First-principles data

Within PBEsol ΔSCF on r²SCAN+rVV10 geometries, a C atom (in C2H6N; bonded to 3 H and N; C-N 1.46 Å; one of 3 alike) of the adsorbed product of the step Hf(NMe2)3* → Hf(NMe2)2* + NMe2* (earlier: Hf(NMe2)4 dissociates at its bond to NMe2) on bare TiN(100) (coverage 0.86 per nm²) (remark: its lab check passed, but had no case like this; the program warned about the relaxation's electronic state; the product may have lower forms) is found to have a C 1s BE (vs. E_F, one-point calibration to experiment) of 285.68 eV.
A C atom (in C4H12N2Sn; bonded to 3 H and N; one of 4 alike) of the adsorbed product of the step O-H* + O-Sn(NMe2)3* → (O)2Sn(NMe2)2* + HNMe2 (earlier: Sn(NMe2)4 binds at O-H and loses NMe2 as HNMe2) on hydroxyl-covered monoclinic HfO₂(-111) with OH densities of 2.3 nm⁻² (terminal) and 2.3 nm⁻² (bridging) (at a coverage of 0.76/nm²) was studied in HSE06 ΔSCF on r²SCAN+rVV10 geometries (remark: its lab check passed, but had no case like this; the product may have lower forms), where its C 1s core-level binding energy (CLBE, from the surface's pre-adsorption vacuum level, aligned to one measured peak) equals 290.63 eV.